First-principles data

compound, space group, system, method, remark, result
Bi2O2Se, I4/mmm, "neutral bismuth vacancy defect, 25-atom cell, from the pure elements", PBEsol+D3, doubtful: it includes the strain energy of another functional's geometry, defect formation energy 5.33 eV
Ir4Al3Ga, Im-3m, -, PBE, doubtful: it includes the strain energy of another functional's geometry, energy of formation -0.82 eV per atom
ordered Sn1.5Ge0.5SiN4, Pm, "neutral tin-on-silicon antisite defect (site 1 of 2), 28-atom cell", HSE06@PBE, -, calculated gap between filled and empty levels 2.243 eV
CoPt2Si6, Immm, -, PBEsol, -, density of states within about 0.4 eV of the Fermi level 0.177 states/eV per atom
ThGeO4, I41/a, "(001) surface, 5.7 Å film", r2SCAN, -, mean distance to the nearest neighbour 1.859 Å; distance between the film's outermost nuclei 4.567 Å; shortest distance between two atoms 1.751 Å
ZrTiNbN3, Imm2, "neutral niobium vacancy defect, 30-atom cell", r2SCAN, -, density of states within about 0.4 eV of the Fermi level 0.337 states/eV per atom
(11-20) Ge2SiC surface, P3m1, 3.5 Å film, PBEsol, -, work function 4.46 eV
(010) ZrNbZn2 surface, Amm2, 6.3 Å film, MACE-MPA-0 (machine-learned potential), -, surface energy 1.52 J/m²
Hf4CN3, R-3m, "neutral hafnium vacancy defect (next to 6 N), 32-atom cell, from the pure elements", SCAN, doubtful: it includes the strain energy of another functional's geometry, defect formation energy 2.24 eV
(101) SrCo2As2 surface, I4/mmm, 11.3 Å film, PBE, -, net moment 0.00 μB per atom
TaWMoN3, P3m1, "vanadium-on-tungsten substitution, 1 in 4", PBE, doubtful: it includes the strain energy of another functional's geometry, substitution energy -2.49 eV
Fe, Fm-3m, -, PBE, doubtful, density of states within about 0.2 eV of the Fermi level 1.609 states/eV per atom; mean Fermi velocity 3.763 10⁵ m/s
FeSi-type PtAl, -, -, PBE, doubtful, density of states within about 0.2 eV of the Fermi level 0.180 states/eV per atom
beta-Ge3N4, P6_3/m, -, PET-OMat-S (machine-learned potential), -, volume 12.7 Å³ per atom
PbTiCl6, R3, "2D sheet, 2 layers", GLLB-SC, "doubtful: the cells may differ in a second way, such as a distortion that only some of them made, so their differences needn't come from the stated change", calculated smallest direct gap 3.287 eV
ZrSn3Se3S5, P1, -, PBE+D3(BJ), -, energy of formation -0.69 eV per atom